[r2SCAN+rVV10//rev-vdW-DF2] reaction Rh(C2H4)2Cp(g) + 9 HCOOH(g) → Rh(s) + 18 CO(g) + 31/2 H2(g) (remark: this method missed its lab check, putting depositions too far uphill): electronic contribution to the reaction energy = 23.47 eV, free energy of reaction, ΔG_r, at 200 °C and a partial pressure of 1 bar for each gas = 4.14 eV, free energy of reaction, ΔG_r, at 300 °C and a partial pressure of 1 bar for each gas = 0.92 eV, free energy of reaction, ΔG_r, at 400 °C and a partial pressure of 1 bar for each gas = -2.31 eV
[RPBE//rev-vdW-DF2] the reaction Ru(CH2CHCH2)2(cod)(g) + 39/2 O2(g) → Ru(s) + 14 CO2(g) + 11 H2O(g), cod: 1,5-cyclooctadiene (remark: this method missed its lab check, putting depositions too far uphill): electronic contribution to the reaction energy = -80.93 eV, free energy of reaction, ΔG_r, at 200 °C and a partial pressure of 1 bar for each gas = -83.60 eV, free energy of reaction, ΔG_r, at 300 °C and a partial pressure of 1 bar for each gas = -84.24 eV, free energy of reaction, ΔG_r, at 400 °C and a partial pressure of 1 bar for each gas = -84.89 eV
[rev-vdW-DF2] reaction 9 AlH3(N(CH3)3)(g) + 2 Co(CO)3(NO)(g) → Co2Al9(s) + 9 N(CH3)3(g) + 6 CO(g) + 23/2 H2(g) + N2(g) + 2 H2O(g) (remark: this method missed its lab check, putting depositions too far uphill): electronic contribution to the reaction energy = -2.53 eV, free energy of reaction, ΔG_r, at 200 °C and a partial pressure of 1 bar for each gas = -13.96 eV, free energy of reaction, ΔG_r, at 300 °C and a partial pressure of 1 bar for each gas = -16.22 eV, free energy of reaction, ΔG_r, at 400 °C and a partial pressure of 1 bar for each gas = -18.48 eV
[r2SCAN+rVV10//rev-vdW-DF2] reaction Mo(CH2CHCHCH2)3(g) + 16/3 O3(g) → Mo(s) + CH2CHCHCH2(g) + 8 CO2(g) + 6 H2(g) (remark: this method missed its lab check, putting depositions too far uphill): electronic contribution to the reaction energy = -40.90 eV, free energy of reaction, ΔG_r, at 200 °C and a partial pressure of 1 bar for each gas = -47.24 eV, free energy of reaction, ΔG_r, at 300 °C and a partial pressure of 1 bar for each gas = -48.39 eV, free energy of reaction, ΔG_r, at 400 °C and a partial pressure of 1 bar for each gas = -49.54 eV
[RPBE//rev-vdW-DF2] reaction Co(EtCp)2(g) + AlH3(N(CH3)3)(g) → CoAl(s) + 3/4 CH2CHCCH(g) + 13/2 C2H4(g) + HCN(g) (remark: this method missed its lab check, putting depositions too far uphill): electronic contribution to the reaction energy = 3.26 eV, free energy of reaction, ΔG_r, at 200 °C and a partial pressure of 1 bar for each gas = -2.05 eV, free energy of reaction, ΔG_r, at 300 °C and a partial pressure of 1 bar for each gas = -3.08 eV, free energy of reaction, ΔG_r, at 400 °C and a partial pressure of 1 bar for each gas = -4.10 eV
[r2SCAN+rVV10//rev-vdW-DF2] reaction Ir(EtCp)(chd)(g) + 9/2 CH3CH2OH(g) → Ir(s) + 9/2 CH3CHO(g) + 13/2 C2H4(g), chd: 1,3-cyclohexadiene (remark: this method missed its lab check, putting depositions too far uphill): electronic contribution to the reaction energy = 5.74 eV, free energy of reaction, ΔG_r, at 200 °C and a partial pressure of 1 bar for each gas = 0.32 eV, free energy of reaction, ΔG_r, at 300 °C and a partial pressure of 1 bar for each gas = -0.65 eV, free energy of reaction, ΔG_r, at 400 °C and a partial pressure of 1 bar for each gas = -1.61 eV
[optB88-vdW//rev-vdW-DF2] reaction Ni(PF3)4(g) + 2 SiH3Cl(g) → NiSi(s) + 4 PF3(g) + SiCl2(g) + 3 H2(g) (remark: this method missed its lab check, putting depositions too far uphill): electronic contribution to the reaction energy = 2.18 eV, free energy of reaction, ΔG_r, at 200 °C and a partial pressure of 1 bar for each gas = -1.54 eV, free energy of reaction, ΔG_r, at 300 °C and a partial pressure of 1 bar for each gas = -2.23 eV, free energy of reaction, ΔG_r, at 400 °C and a partial pressure of 1 bar for each gas = -2.92 eV
[RPBE//rev-vdW-DF2] the reaction TiF4(g) + 4/3 Si3H8(g) → TiSi2(s) + 2 SiF2(g) + 16/3 H2(g) (remark: this method missed its lab check, putting depositions too far uphill): electronic contribution to the reaction energy = 2.08 eV, free energy of reaction, ΔG_r, at 200 °C and a partial pressure of 1 bar for each gas = -0.83 eV, free energy of reaction, ΔG_r, at 300 °C and a partial pressure of 1 bar for each gas = -1.37 eV, free energy of reaction, ΔG_r, at 400 °C and a partial pressure of 1 bar for each gas = -1.92 eV
[optB88-vdW//rev-vdW-DF2] reaction Co(iPr-amd)2(g) + 2 SiH4(g) → CoSi2(s) + 2 CH3CCH(g) + 4 CH3CN(g) + C2H4(g) + 9 H2(g), iPr-amd: N,N'-diisopropylacetamidinate (remark: this method missed its lab check, putting depositions too far uphill): electronic contribution to the reaction energy = 8.70 eV, free energy of reaction, ΔG_r, at 200 °C and a partial pressure of 1 bar for each gas = -2.08 eV, free energy of reaction, ΔG_r, at 300 °C and a partial pressure of 1 bar for each gas = -3.95 eV, free energy of reaction, ΔG_r, at 400 °C and a partial pressure of 1 bar for each gas = -5.83 eV
[r2SCAN+rVV10//rev-vdW-DF2] reaction Ru(dmbd)(CO)3(g) + 3 [Al(N(CH3)2)3]2(g) → RuAl6(s) + dmbd(g) + 9 HN(CH3)2(g) + 9 CH3NCH2(g) + 3 CO(g), dmbd: 2,3-dimethylbutadiene (remark: this method missed its lab check, putting depositions too far uphill): electronic contribution to the reaction energy = 23.14 eV, free energy of reaction, ΔG_r, at 200 °C and a partial pressure of 1 bar for each gas = 7.48 eV, free energy of reaction, ΔG_r, at 300 °C and a partial pressure of 1 bar for each gas = 4.48 eV, free energy of reaction, ΔG_r, at 400 °C and a partial pressure of 1 bar for each gas = 1.51 eV
[r2SCAN+rVV10//rev-vdW-DF2] reaction 2 NiCp2(g) + SiH4(g) → Ni2Si(s) + 4 CpH(g) (remark: this method missed its lab check, putting depositions too far uphill): electronic contribution to the reaction energy = -2.86 eV, free energy of reaction, ΔG_r, at 200 °C and a partial pressure of 1 bar for each gas = -3.36 eV, free energy of reaction, ΔG_r, at 300 °C and a partial pressure of 1 bar for each gas = -3.51 eV, free energy of reaction, ΔG_r, at 400 °C and a partial pressure of 1 bar for each gas = -3.65 eV
[r2SCAN+rVV10//rev-vdW-DF2] reaction 3 Ir(CH2CHCH2)(CO)3(g) + SiHCl3(g) + 5/2 H2(g) → Ir3Si(s) + 3 CH3CHCH2(g) + 9 CO(g) + 3 HCl(g) (remark: this method missed its lab check, putting depositions too far uphill): electronic contribution to the reaction energy = 5.23 eV, free energy of reaction, ΔG_r, at 200 °C and a partial pressure of 1 bar for each gas = -1.00 eV, free energy of reaction, ΔG_r, at 300 °C and a partial pressure of 1 bar for each gas = -2.24 eV, free energy of reaction, ΔG_r, at 400 °C and a partial pressure of 1 bar for each gas = -3.45 eV
[r2SCAN+rVV10//rev-vdW-DF2] reaction TiCl4(g) + 3/2 [AlCl3]2(g) + 13/2 H2(g) → Al3Ti(s) + 13 HCl(g) (remark: this method missed its lab check, putting depositions too far uphill): electronic contribution to the reaction energy = 14.80 eV, free energy of reaction, ΔG_r, at 200 °C and a partial pressure of 1 bar for each gas = 11.98 eV, free energy of reaction, ΔG_r, at 300 °C and a partial pressure of 1 bar for each gas = 11.39 eV, free energy of reaction, ΔG_r, at 400 °C and a partial pressure of 1 bar for each gas = 10.82 eV
[r2SCAN+rVV10//rev-vdW-DF2] reaction Co(iPr-dad)2(g) + 2 SiHCl3(g) → CoSi(s) + SiCl4(g) + 4 CH3CHCH2(g) + 4 HCN(g) + 2 H2(g) + 2 HCl(g), iPr-dad: 1,4-diisopropyl-1,4-diazabutadiene (remark: this method missed its lab check, putting depositions too far uphill): electronic contribution to the reaction energy = 9.71 eV, free energy of reaction, ΔG_r, at 200 °C and a partial pressure of 1 bar for each gas = 1.05 eV, free energy of reaction, ΔG_r, at 300 °C and a partial pressure of 1 bar for each gas = -0.52 eV, free energy of reaction, ΔG_r, at 400 °C and a partial pressure of 1 bar for each gas = -2.09 eV
[r2SCAN+rVV10//rev-vdW-DF2] reaction 2 TaI5(g) + 11 Al(CH3)3(g) → Ta2Al(s) + 10 Al(CH3)2I(g) + 13 CH3(g) (remark: this method missed its lab check, putting depositions too far uphill): electronic contribution to the reaction energy = 16.09 eV, free energy of reaction, ΔG_r, at 200 °C and a partial pressure of 1 bar for each gas = 8.10 eV, free energy of reaction, ΔG_r, at 300 °C and a partial pressure of 1 bar for each gas = 6.65 eV, free energy of reaction, ΔG_r, at 400 °C and a partial pressure of 1 bar for each gas = 5.23 eV
[optB88-vdW//rev-vdW-DF2] the reaction 3 Rh(acac)3(g) + 4 SiH3CH3(g) → Rh3Si4(s) + 9 CH3CCH(g) + 35/4 CH2CO(g) + 9/2 CO(g) + 12 H2(g) + 19/4 H2O(g), acac: acetylacetonate (remark: this method missed its lab check, putting depositions too far uphill): electronic contribution to the reaction energy = 33.45 eV, free energy of reaction, ΔG_r, at 200 °C and a partial pressure of 1 bar for each gas = 6.21 eV, free energy of reaction, ΔG_r, at 300 °C and a partial pressure of 1 bar for each gas = 1.30 eV, free energy of reaction, ΔG_r, at 400 °C and a partial pressure of 1 bar for each gas = -3.59 eV